| Compound | Symmetry | Case | Functional | ⟨dNN⟩ [Å] | Separation of the film's two opposite outermost atomic planes [Å] | Smallest interatomic separation [Å] |
|---|---|---|---|---|---|---|
| AlSb(110) surface | - | 10.9 Å film | DFT (PBEsol) | 2.652 | 9.216 | 2.631 |
| LuAl3(0001) surface | No. 194 | 9.2 Å film | DFT (PBEsol) | 2.827 | 7.033 | 2.724 |